Formula	Space group	System	Method	Remark	Result
monoclinic Ag$_3$TlGa$_2$Se$_6$ (silver thallium gallium selenide)	#12	-	DFT-PBEsol	-	density of states within about 0.4 eV of the Fermi level 0.412 states/eV per atom
half-Heusler LiInSn	-	-	WC+SOC	-	density of states within about 0.2 eV of the Fermi level 0.070 states/eV per atom
monoclinic Ge$_3$Si$_4$C$_3$	#8	pressure: 16 GPa	DFT (r2SCAN)	doubtful: the k-mesh, or the interpolation on it, may be too coarse	lattice constant a 18.67 Å; lattice constant b 3.068 Å; lattice constant c 4.568 Å; shortest distance from Ge to its first shell of neighbours 1.916 Å; longest distance from Ge to its first shell of neighbours 2.409 Å
tetragonal B$_2$PSb	#122	-	PBEsol+D3(BJ)	-	calculated band gap 0.83 eV
tetragonal Sr$_2$TaNbN$_2$O$_4$	#103	-	DFT (r2SCAN)	-	energy relative to the I4 order -1.327 meV/atom
tetragonal intermetallic YTi$_2$Ru$_3$	#123	-	DFT (r2SCAN)	-	density 8.399 g/cm³; mean distance to the nearest neighbour 2.699 Å; lattice constant a 3.144 Å; lattice constant c 9.757 Å; mean distance from the Ti site to its 8 nearest neighbours 2.673 Å
tetragonal K$_2$ZnH$_4$ (potassium zinc hydride)	#139	-	DFT (LDA)	-	electron effective mass 0.35 m_e
C2H5N7O4	P21/c	at 0.5 GPa	r²SCAN+D3(BJ)	-	lattice constant a 7.739 Å; lattice constant b 9.792 Å; lattice constant c 8.498 Å; density 1.971 g/cm³; mean distance to the nearest neighbour 1.179 Å; shortest distance from N to its first shell of neighbours 1.023 Å